[DFT-r2SCAN] Ag6 Ga3 Mg2 (1 1̄ 0) (space group P1̄): γ_surf = 0.90 J m⁻²
[DFT-r2SCAN] N1 Zr4 (space group Cmce): heat of formation = -0.83 eV atom⁻¹
[r²SCANh] As12 Be8 P4 Sn7 Zr1 (space group P1): calculated SOC-corrected band gap = 1.32 eV, crystal density = 4.86 g/cm^3, energy above the lowest-energy combination of other phases = 69 meV per atom
[r²SCANh] Pr1 Te4 Tl1 (space group P4/nbm) (remark: 4f levels left out): calculated lowest direct bandgap = 1.79 eV, calculated SOC-corrected band gap = 0.73 eV
[DFT-r2SCAN] PbDyCuSe3 (space group Pnma): crystal density = 7.64 g/cm^3, energy above the lowest-energy combination of other phases = -10 meV per atom [observed: PbDyCuSe3 (orthorhombic): density 7.734 g/cm³ (calculated from X-ray cell)]
[r²SCAN+U] SrV2O5 (space group Pmmn), neutral V vacancy, V-rich: defect formation enthalpy ΔHf = 6.04 eV
[DFT-r2SCAN] Ca3MgGe2O8 (space group P21/c): heat of formation = -2.70 eV atom⁻¹
[DFT-PBEsol] B1 Ta4 Zn1 (1 0 0) (space group P4/mcc): WF = 4.31 eV
[DFT-r2SCAN] Pb3TiO5 (space group P21), neutral O vacancy: total magnetic moment difference (cell with one vacancy minus perfect cell) = 0.00 Bohr magnetons
[r²SCAN+rVV10] H1 Nb2 (0 0 1) (space group C222): WF = 4.32 eV
[DFT-PBEsol] tetragonal Mo₅Si₃ (3 2 1) (space group I4/mcm): γ_surf = 2.75 J m⁻²
[the study of a defect (r²SCAN+rVV10, against HSE06's band edges)] MgZnSn2As4 (space group I-4), interstitial Na: E_form (mid-gap Fermi level, growth conditions favoring the defect) = 0.96 eV, midgap interstitial formation energy E_form relative to the elemental phase = -0.10 eV
[DFT-r2SCAN] Ba2Sr2As2O (space group I4/mmm): modulus of elasticity in shear = 31 GPa, tensile modulus = 76 GPa
[the study of a defect (r²SCAN+rVV10, against HSE06's band edges)] Te1 Zn1 (space group P6₄22), Te-site Sb: E_form (mid-gap Fermi level, growth conditions favoring the defect) = 0.26 eV
[DFT-r2SCAN] orthorhombic CeVO₃ (1 2 1): meta-GGA (r2SCAN) adsorption energy for *H = -0.60 eV, ΔE_CH₃* (r2SCAN) = 0.13 eV, E_ads(H) − E_ads(CH₃) (r²SCAN) = -0.73 eV
[r²SCAN+rVV10] Nd2 Sb4 Zn1 (1 1 3) (space group P4̄m2): WF = 4.37 eV